Calculated properties

r2SCAN meta-GGA gives the schafarzikite-type MgSb2O4(110) surface an ionization energy of 6.26 eV. r2SCAN meta-GGA gives the orthorhombic CaBi4O9(510) surface in Cmc21, #36 a surface energy of 0.92 J/m2. r2SCAN meta-GGA predicts that tetragonal RbSn4O8 in I4/m, #87 has a volume of 14.5 Å³/atom. r2SCAN meta-GGA predicts that tetragonal Ag2InBS4 in I-4, #82 has a shear modulus of 18 GPa and a Young's modulus of 49 GPa. HSE06 hybrid DFT gives cubic Tl2GeF6 in Fm-3m, #225 a calculated band gap of 6.03 eV. r2SCAN meta-GGA predicts that trigonal BaCa2O3 in P-3m1, #164 has a static permittivity of 22.8. r2SCAN meta-GGA gives hexagonal Hf2AuAl3 in P63/mmc, #194 (no spin) a volume of 17.2 Å³/atom. r2SCAN meta-GGA gives the tetragonal Nb3Si(150) surface in I-4, #82 a surface energy of 2.52 J/m2. an optimally tuned hybrid with spin-orbit coupling predicts that monoclinic ZrSe3 in P21/m, #11 has a calculated band gap of 1.18 eV. When it is measured, the optical gap is 1.25 eV (ZrSe3 type). HSE06 hybrid DFT predicts that orthorhombic LaSbS3 in P212121, #19 has a calculated band gap of 2.10 eV. r2SCAN meta-GGA predicts that Ba2Al3Si in Pmm2 has a shear modulus of 35 GPa and a Young's modulus of 82 GPa. r2SCAN meta-GGA predicts that trigonal TbFe2Al in P-3m1, #164 has an energy of formation of -0.18 eV/atom. DFT (PBEsol) gives the orthorhombic BaPdBi(210) surface in Pnma, #62 a surface energy of 0.62 J/m2. the study of a defect (r2SCAN+rVV10, against HSE06's band edges) gives H_i in monoclinic Ag2TiTe3 in C2/m, #12 a defect's formation energy in mid-gap, under the growth that favours it of 1.45 eV. r2SCAN meta-GGA gives the dilute limit of Zr doping in orthorhombic HfRhSi in Pnma, #62 a heat of solution of Zr of -1.78 eV, a heat of solution of Zr at saturation of 0.01 eV and a change of volume by one atom of Zr of 1.0 Å³. r2SCAN+rVV10 predicts that NiAs-type ZrTe in P63/mmc, #194 has a shear modulus of 60 GPa and a Young's modulus of 151 GPa. HSE06 hybrid DFT gives rhombohedral PbBi2Po2S2 in R-3m, #166 a calculated band gap of 0.52 eV. r2SCAN meta-GGA gives triclinic Bi17W3O34 in P1, #1 a shear modulus of 28 GPa and a Young's modulus of 71 GPa. r2SCAN meta-GGA gives trigonal SrVTeO6 in P-31c, #163 a volume of 13.7 Å³/atom. r2SCAN+rVV10 predicts that monoclinic La2GaN3 in C2/c, #15 has a bulk modulus of 137 GPa. r2SCAN meta-GGA gives the rhombohedral LiY18Cu5Si6S42(0001) surface in R3, #146 (remark: may be polar) a surface energy of 0.89 J/m2. r2SCAN meta-GGA predicts that the orthorhombic Ba2CuSn3(010) surface in Fmmm, #69 has an adsorption energy of whole H2 in r2SCAN of -0.16 eV. r2SCAN meta-GGA gives the cubic Ir2BeAl(210) surface in Fm-3m, #225 a surface energy of 2.83 J/m2. r2SCAN+U predicts that cubic La3TmCu28O48 in Fm-3, #202 (remark: 4f moments left out) has a largest atomic moment of 0.85 μB and a magnetisation of 0.00 T.